Simulation summary

1. ferroelectric orthorhombic ZrO₂ (space group Pca21) with 3.12% of the anion sites occupied by N and 3.12% by Cl, mechanically free, Zr₃₂O₆₀N₂Cl₂ cell, monodomain, long axis as 1, polarization as 3, sign of P taken from the fluorite reference: HSE (remark: not checked against measurements) C11 331 GPa, C22 374 GPa, C33 376 GPa, C23 121 GPa, C13 86 GPa, C12 123 GPa